Calculated properties

Cd4SSe2Te (space group No. 115), external pressure of 6 GPa / B1WC / calculated band gap E_g: 1.49 eV
AgInCl4 (space group I-4) / HSE06 (remark: doubtful: it relaxed to a cell whose proportions differ from the given one's by over 8%) / electron band mass: 0.58 m0
Rb2PdH6 (space group No. 225) / rSCAN / electron band mass: 0.69 m0
FrKI2 (space group No. 166) / BEEF-vdW / lowest zone-center optical phonon frequency (negative if imaginary): 40.91 cm^-1
Li12SbAs3 (space group No. 221) / r2SCAN / formation energy from the elements: -0.79 eV per atom
TaW7 (space group No. 123) / PBEsol / lowest zone-center optical phonon frequency (negative if imaginary): 130.1 cm^-1
NbWS4 (space group No. 12) / HSE06 (remark: doubtful: it includes the strain energy of another functional's geometry) / formation energy from the elements: -0.80 eV per atom
MoP2 (space group C2/m) / PBEsol / density of states within about 0.2 eV of the Fermi energy: 0.223 states/eV per atom